Calculated properties

Crystal  Space group  Case  Method  Remark  Result
InBi  No. 129  -  r2SCAN meta-GGA  -  DOS within ~0.2 eV of E_F 0.259 states/eV per atom
FeCoNi2  No. 160  -  DFT (PBEsol)  -  DOS within ~0.2 eV of E_F 1.203 states/eV per atom; degree of spin polarisation around E_F -73.85 %; largest atomic spin magnetic moment 2.751 Bohr magnetons
KNi2Se2  I4/mmm  +1% biaxial strain in the (001) plane  DFT (PBEsol)  -  DOS within ~0.2 eV of E_F 1.073 states/eV per atom; strain energy 0.826 meV per atom; avg. in-plane stress (+ = tension) 0.680 GPa
Hf2ZrSe5Te  No. 8  -1.5% biaxial strain in the (100) plane  PBE+D3(BJ)  doubtful  DOS within ~0.2 eV of E_F 0.147 states/eV per atom